Calculated properties

According to r²SCAN, an O atom (bonded to 1 In and 2 Ga; 2.59 Å from the defect) at interstitial H (charge -1; as H on metal; nearest metals Ga at 1.7 Å, Ga at 1.9 Å, In at 3.3 Å, Ga at 3.4 Å and Ga at 3.4 Å) in amorphous oxide of In and Ga in the atomic ratio 1:2 (remark: such values missed their lab check; a learned potential made the glass; usually not the lowest form at this charge) has a ¹⁷O quadrupolar coupling constant C_Q of 5.15 MHz and an electric field gradient asymmetry parameter of 0.45. At the LAK on r2SCAN geometries level, an O atom (bonded to 1 In and 2 Ga at 1.86 to 2.15 Å) in amorphous 3:2:1 indium-gallium-zinc oxide (no defects, quench #8) (remark: such values missed their lab check; a learned potential made the glass) shows a ¹⁷O quadrupolar coupling constant C_Q of 5.61 MHz. According to HSE06 on r2SCAN geometries, an O atom (bonded to 3 Ga; 1.69 Å from the defect) at an O vacancy with one H 4.0 Å away (charge +1; as H on metal; the missing O was bonded to 3 Ga; the metals nearest to the vacant site are Ga at 1.7 Å, Ga at 2.1 Å, Ga at 2.4 Å, Ga at 3.0 Å and Ga at 3.4 Å) in amorphous oxide of Ga and Zn in the atomic ratio 5:1 (remark: such values missed their lab check; a learned potential made the glass; includes a lasting rearrangement of the glass) has a ¹⁷O quadrupolar coupling constant C_Q of 6.92 MHz. At the r²SCAN level, an O atom (bonded to 1 In and 2 Ga; 2.91 Å from the defect) at an O vacancy (charge 0; the missing O was bonded to 1 In and 3 Ga; nearest metals Ga at 1.4 Å, In at 2.0 Å, Ga at 2.3 Å, Ga at 2.6 Å and Ga at 3.5 Å) in amorphous In-Ga-Zn oxide (In:Ga:Zn = 1:2:1) (remark: such values missed their lab check; a learned potential made the glass) shows a ¹⁷O quadrupolar coupling constant C_Q of 4.37 MHz and an electric field gradient asymmetry parameter of 0.52. At the LAK on r2SCAN geometries level, an O atom (bonded to 4 In; 2.86 Å from the defect) at an O vacancy holding one H (charge +1; as H on metal; the missing O was bonded to 3 In and 1 Zn; nearest metals In at 2.3 Å, In at 2.4 Å, In at 2.4 Å, Zn at 2.7 Å and In at 2.9 Å) in amorphous oxide of In and Zn in the atomic ratio 2:1 (remark: such values missed their lab check; a learned potential made the glass; the structure isn't a minimum in HSE06; includes a lasting rearrangement of the glass; the sign means little, as η is near 1) shows a ¹⁷O quadrupolar coupling constant C_Q of 1.44 MHz. At the r²SCAN level, an O atom (neighbours Ga at 1.83 Å (which has 4 O), Zn at 2.01 Å (4 O), In at 2.11 Å (4 O); 2.61 Å from the defect) at an O vacancy holding one H (charge -1; as H on metal; the missing O was bonded to 1 In, 1 Ga and 1 Zn; nearest metals Ga at 1.7 Å, Zn at 1.7 Å, In at 2.4 Å, Ga at 2.6 Å and In at 2.9 Å) in amorphous InGaZnO₄ (remark: such values missed their lab check; a learned potential made the glass; it may ionize in a larger cell; metals trap two of the electrons, and in HSE06 such forms are almost never as stable as charge +1) shows a ¹⁷O quadrupolar coupling constant C_Q of 4.79 MHz and an electric field gradient asymmetry parameter of 0.36. At the LAK on r2SCAN geometries level, an O atom (bonded to 2 In and 1 Ga; 3.65 Å from the defect) at an O vacancy (charge 0; the missing O was bonded to 2 In and 1 Ga; nearest metals In at 1.9 Å, In at 2.1 Å, Ga at 2.2 Å, In at 3.6 Å and In at 3.6 Å) in amorphous oxide of In and Ga in the atomic ratio 2:1 (remark: such values missed their lab check; a learned potential made the glass; it may ionize in a larger cell) shows a ¹⁷O quadrupolar coupling constant C_Q of 4.11 MHz. At the r²SCAN level, an O atom (bonded to 2 Ga and 1 Zn; 3.11 Å from the defect) at interstitial H (charge -1; as a hydroxyl; nearest metals Ga at 2.5 Å, Zn at 2.6 Å, Ga at 2.7 Å, Zn at 2.7 Å and Zn at 2.9 Å) in amorphous oxide of Ga and Zn in the atomic ratio 2:1 (remark: such values missed their lab check; a learned potential made the glass; metals trap two of the electrons; includes a lasting rearrangement of the glass) shows a ¹⁷O quadrupolar coupling constant C_Q of 5.11 MHz and an electric field gradient asymmetry parameter of 0.09.